DFT (r2SCAN) predicts that Mg on Si's site at the Lomer edge dislocation in Si (Fd-3m, No. 227) (Burgers vector 1/2⟨110⟩, line along ⟨110⟩, glide plane (001), core structure: 5/7 ring, one defect per 15.4 Å of line) (remark: this method missed its lab check; the crystal between the cell's cores is strongly sheared) has a dislocation binding energy for a Fermi level 0.21 eV above the valence band maximum, positive if attractive of 1.88 eV and a dislocation binding energy for a Fermi level 0.54 eV above the valence band maximum, positive if attractive of 2.03 eV.
DFT (r2SCAN) predicts that interstitial F at the threading edge (a-type) dislocation in GaN (P6<sub>3</sub>mc, No. 186) (Burgers vector 1/3⟨11-20⟩, line along [0001], glide plane (1-100), core structure: 5/7 ring, one defect per 10.4 Å of line) (remark: this method missed its lab check in Si) has a dislocation binding energy for a Fermi level 1.14 eV above the valence band maximum, positive if attractive of 4.10 eV and a dislocation binding energy for a Fermi level 1.99 eV above the valence band maximum, positive if attractive of 3.17 eV.
r2SCAN on RPBE geometries gives interstitial H at the 1/2⟨111⟩ edge dislocation in Fe (Im-3m, No. 229) (b = 1/2⟨111⟩, line direction ⟨112⟩, slip plane (110), defect spacing of 7.0 Å along the line) (remark: this method missed its lab check; functionals differ widely in iron) a defect–dislocation interaction energy, with attraction counted as positive of 0.24 eV.
RPBE on PBEsol geometries gives Zn on Al's site at the 1/2⟨110⟩ edge dislocation in Al (Fm-3m, No. 225) (b = 1/2⟨110⟩, line direction ⟨112⟩, slip plane (111), defect spacing of 9.8 Å along the line) (remark: the same calculation in r2SCAN missed its lab check) a defect–dislocation interaction energy, with attraction counted as positive of 0.06 eV.